DFT results

Formula	Space group	Case	Theory	Remark	Result
F5 V1 Zn1	C2/c	neutral native Zn interstitial (Zn_i), 28-atom cell	optB88-vdW	-	net spin magnetization integrated over the cell 10 μB; maximum spin magnetic moment on a single atom 2.392 μB
Al1 Nb6 Pt1	Pm-3	Si atom occupying an Al lattice site (SiAl), 1 in 4	DFT-LDA	doubtful: it includes the strain energy of another functional's geometry	substitution energy E_sub -0.69 eV
ordered In0.4Ga0.6P	I-4m2	(100) slab, 4.0 Å film	HSEsol+SOC	doubtful: it includes the strain energy of another functional's geometry	surface energy γ 0.67 J/m²
Ba1 Bi4 In1	F-43m	-	r2SCAN meta-GGA	-	R at 589 nm 62.93 %; refractive index at a wavelength of 589 nm 2.464; 589 nm extinction coefficient 3.820; refractive index at a wavelength of 193 nm 0.609; 193 nm extinction coefficient 1.771
PtPd3	I4/mmm	(100) surface, 3.9 Å film	r2SCAN meta-GGA	-	average nearest-neighbor distance 2.668 Å; height difference between the highest and lowest nuclei in the film 2.282 Å; smallest interatomic separation 2.667 Å
Ag5 Cu3	C2/m	-	MEAM (force field)	-	incompressibility 125 GPa
SrCa5O6	C2/m	-	DFT (PBEsol)	-	ΔEf -2.99 eV atom⁻¹
Au3 Co1 Cu2 Sn6	C2/m	(100) slab, 13.0 Å film	r2SCAN+rVV10	-	WF 4.79 eV
N1 Ti3 Zn1	Cmcm	C atom occupying a N lattice site (CN), 1 in 6	DFT (PBEsol)	-	D(E) averaged from about 0.4 eV below to about 0.4 eV above EF 0.716 states/eV per atom
Ba1 Pd1 Te1	-	slab model of the (110) surface, about 11 Å thick (on the ordered crystal's own axes)	HISS	-	electron affinity 2.57 eV
Cu1 Pt2	I4/mmm	-	r2SCAN meta-GGA	-	lattice constant a 2.741 Å; unit-cell parameter c 11.23 Å; crystal density 17.86 g/cc; average nearest-neighbor distance 2.638 Å; smallest interatomic separation 2.638 Å
Ba2SiS4	P21/m	-	DFT (PBEsol)	-	average volume per atom 26.1 Å³/atom
Al2 Co1 Ir1 O8	Immm	-	r2SCAN meta-GGA	-	average volume per atom 9.3 Å³/atom
Pt1 S1 Te1	Pm	Se atom occupying a S lattice site (SeS) (site 3 of 4), 1 in 16	rVV10	-	D(E) averaged from about 0.4 eV below to about 0.4 eV above EF 0.380 states/eV per atom
SnGe5Te6	Pm	Sb substituting for Ge (site 3 of 3), 1 in 10	r2SCAN meta-GGA	-	computed width of the largest electronic gap close to EF 0.211 eV; computed energy gap between occupied and unoccupied states 0.000 eV
Ga1 Pt2 Ti3	P4/mmm	-	r2SCAN+rVV10+SOC	-	D(E) averaged from about 0.4 eV below to about 0.4 eV above EF 0.893 states/eV per atom
Ge1 O3 Sn1	R-3	two-dimensional crystal, 1 layer	rVV10	-	direction-averaged hole mass mh (harmonic mean) 1.286 m_e
ordered TiCo2Ga0.5Al0.5	P4/mmm	Hg atom occupying an Al lattice site (HgAl), 1 in 4	DFT (PBEsol)	-	D(E) averaged from about 0.4 eV below to about 0.4 eV above EF 0.599 states/eV per atom; degree of spin polarisation around EF 35.39 %; net spin magnetization integrated over the cell 6.82 μB; maximum spin magnetic moment on a single atom 0.536 μB
Hf2FePdSb2	I-42d	-	HSE06 hybrid DFT	-	crystal density 10.81 g/cc; average nearest-neighbor distance 2.636 Å; lattice constant a 6.188 Å; unit-cell parameter c 12.24 Å; average bond length from Pd to its 8 closest atoms 2.721 Å
N6 O1 P4	Pnnm	As atom occupying a N lattice site (AsN) (3-fold site), 1 in 24	r2SCAN meta-GGA	-	computed width of the largest electronic gap close to EF 4.141 eV; computed energy gap between occupied and unoccupied states 4.141 eV
Cr3 Fe10 V1	Amm2	-	DFT (PBEsol)	-	magnetization M 1.38 μ_B/atom
Ba4SO3	Cmce	-	SevenNet-l3i5 (machine-learned potential)	-	ΔEf -2.27 eV atom⁻¹
Al1 Au4 Sn3 Sr2	P-4m2	Eu atom occupying a Sr lattice site (EuSr), 1 in 6	PET-OMat-S (machine-learned potential)	-	substitution energy E_sub 0.01 eV
Pt1 Y2	Pnma	(001) slab, 8.7 Å film	DFT (PBEsol)	-	WF 2.88 eV